* one Bi atom on unsupported monolayer h-BN with a four-atom pore (one B and its three neighbours missing), where it lands, in a periodic sheet of 68 atoms: HSE06+rVV10 on r2SCAN+rVV10 geometries E_HOMO vs. vacuum level on the side with the atom -4.92 eV, lowest unoccupied level relative to vacuum on the atom side -3.16 eV
* wurtzite gallium(III) nitride, Ag_i center, in the lowest form on its migration path: r2SCAN meta-GGA (remark: a rival form or path lies close; not checked against measurements) relaxation volume in charge state +1 with the Fermi level at the valence band maximum 19.9 Å³, relaxation volume for q = +1, E_F at the CBM 25.6 Å³
* solid Al2(StBu)6, molecular crystal, space group P-1, 1 formula unit per primitive cell, an ordered model of a disordered crystal: rev-vdW-DF2 crystal density 1.189 g/cc
* rutile stannic oxide, Ca_Sn center: r2SCAN with HSE06 band edges + a polaron self-interaction correction (remark: the host's gap may be too narrow; the carriers probably lie mostly on the host's atoms) transition level ε(-/2-) measured from the VBM 1.50 eV, transition level ε(-/2-) measured down from the CBM 1.35 eV
* interstitial O in amorphous In-Ga-Zn oxide (In:Ga:Zn = 3:1:1), at a site where it rests at charge 0 as a peroxide ion, with O bonded to Zn at 1.96 Å, In at 2.22 Å, In at 2.26 Å, and O bonded to Ga at 2.03 Å, Zn at 2.05 Å, In at 2.59 Å: HSE06 (relaxed in HSE06) (remark: a learned potential made the glass; not checked against measurements, and a related check on crystals missed; one site in one model; a lower form of another sort isn't counted) transition level ε(0/-) measured down from the CBM 0.57 eV, transition level ε(-/2-) measured down from the CBM 1.19 eV, acceptor ionization energy (0/-) 1.75 eV, transition level ε(-/2-) measured from the VBM 1.12 eV
* Ag–N2 bond cleavage in gas-phase Ag(N2): B2GP-PLYP-D3(BJ)//ωB97X-D3(BJ) (remark: not checked against measurements) dissociation energy at 0 K 0.02 eV
* iridium in Fm-3m, Te_Ir center: RPBE + defect scattering theory (remark: spin-orbit coupling would change it) Δρ_0/c in the dilute limit 4.96 μΩ cm per at.%
* clean Si(001)-2×1, with its top layer of As, reaction Bi (adatom) + As (top layer) → Bi (top layer) + As (adatom) (an adatom's exchange into the top layer), 2.36 nm² cell: rev-vdW-DF2//r2SCAN+rVV10 (remark: not checked against measurements) forward reaction barrier, E_a,fwd 1.45 eV, activation energy of the reverse reaction 0.74 eV
* step TaBr5* + H* → TaBr4* + HBr* on Al3Ta(110) with Al termination: optB88-vdW//rev-vdW-DF2 (remark: this method puts whole depositions too far uphill) reaction energy E_rxn, non-interacting separate adsorbates 0.25 eV
* gas-phase reaction Pd(CO)2 → Pd(CO) + CO: PBE0-D3(BJ) initial-state Pd-C bond length for the ligand that is lost 1.925 Å, summed Wiberg-Mayer bond order to the departing ligand 0.76, relaxed bond stiffness (inverse compliance) of the bond being cleaved 209 N/m, atoms-in-molecules (AIM) charge on the leaving ligand in the reactant -0.07 e, vertical electronic dissociation energy (unrelaxed fragments) 156 kJ mol⁻¹
* amorphous ternary oxide containing indium and zinc in a mole ratio of 1 to 2, In atom (neighbours O at 2.10, 2.11, 2.11, 2.12 and 2.20 Å; nearest metal Zn at 3.00 Å; 5.31 Å from the defect) at an O vacancy holding one H (charge 0; as H on metal; the missing O was bonded to 3 Zn; nearest metals Zn at 1.6 Å, Zn at 1.7 Å, Zn at 2.8 Å, Zn at 3.1 Å and In at 3.2 Å): r2SCAN meta-GGA (remark: a learned potential made the glass; this form is never the stable one in HSE06) atomic s spin population ρ_s in the PAW sphere 0.001 electrons, l = 1 projected spin population in the atom's PAW augmentation sphere 0.000 electrons, d component of the site-projected spin magnetisation (PAW sphere) 0.000 electrons
* amorphous In-Ga-Zn-O (In:Ga:Zn = 5:1:6), Ga atom (with a share of the trapped electrons; neighbours O at 1.86, 1.89 and 1.90 Å; nearest metal In at 2.59 Å; 1.49 Å from the defect) at an O vacancy (charge 0; the missing O was bonded to 2 In and 1 Ga; nearest metals Ga at 1.5 Å, In at 1.8 Å, Zn at 3.2 Å, In at 3.3 Å and Zn at 3.4 Å): HSE06 on r2SCAN geometries (remark: such values missed their lab check; a learned potential made the glass; includes a lasting rearrangement of the glass; the sign means little, as η is near 1) nuclear quadrupole coupling constant C_Q of ⁷¹Ga 12.2 MHz, electric field gradient asymmetry parameter 0.86